DFT results

Within DFT (r2SCAN), TiNb2 (I4/mmm) is found to have an energy of formation of 0.06 eV per atom.
ordered MoTe1.25Se0.75 (Cm) was studied in r2SCAN+rVV10, where its energy of formation equals -0.46 eV per atom.
Li2AlBTe4 (I-4) was studied in B3LYP, where its computed least direct gap equals 3.34 eV, its computed band gap with spin-orbit coupling equals 2.92 eV, its density equals 4.21 g/cm³ and its energy above competing phases equals 107 meV/atom.
Ta2W3Ge2Si8 (P4/nmm) was studied in Meep, on r2SCAN+rVV10, where its wire-grid extinction ratio at 365 nm equals 60.6 dB and its wire-grid transmittance at 365 nm equals 58 %.
La4Cu3MoO12 (Pmmn) (temperature: 300) was studied in Boltzmann equation in PET-OMat, on a structure that the potential relaxed and DFT didn't, where its share of the lattice thermal conductivity that is tunnelling between modes at 300 K by the Boltzmann equation in a learned potential equals 18.00 %, its share of the heat-carrying phonons' scattering that is by four-phonon collisions at 300 K by the Boltzmann equation in a learned potential equals 9.0 %, its free path beyond which half of the heat is carried at 300 K by the Boltzmann equation in a learned potential equals 21.7 nm, its lattice thermal conductivity along a at 300 K by the Boltzmann equation in a learned potential equals 1.84 W/(m K), its lattice thermal conductivity along b at 300 K by the Boltzmann equation in a learned potential equals 2.25 W/(m K) and its lattice thermal conductivity along c at 300 K by the Boltzmann equation in a learned potential equals 2.02 W/(m K).
Within hybrid DFT (HSE06), KGa5N5H (P3m1) is found to have a computed band gap of 2.44 eV.
Within DFT (r2SCAN), AuCu3-type LuGa3 is found to have a resistivity at 300 K of a square wire 8 nm wide in r2SCAN of 25.2 μΩ cm.
Within BSE on r2SCAN, Rb4Hf2(O2)F10 (Pnnm) is found to have a linear dichroism of the O K edge of 17.10 Mb and a depth of the O K edge's first peak under the conduction band by the Bethe-Salpeter equation of 6.5 eV.